{"compound": "Al2PAs", "space_group": "P3m1", "system": "neutral arsenic-site vacancy (site 2 of 2), calculated in a cell of 32 atoms", "method": "DFT-PBE", "remark": "doubtful: the moment doesn't fit the electron count, so bands are partly filled on this k-mesh", "total spin moment per cell [μ_B]": 0.777, "largest atomic spin magnetic moment [μ_B]": 0.047}